DFT results

We ran HSE06 on L12 Pt<sub>3</sub>Ti (+1% [111] uniaxial strain) (remark: without LO-TO splitting) and found that its highest zone-center phonon is 177 cm⁻¹.
When La2Rh4CuNiB2 (I4/mmm) is calculated with r2SCAN (remark: without LO-TO splitting), the highest zone-center phonon is 582 cm⁻¹.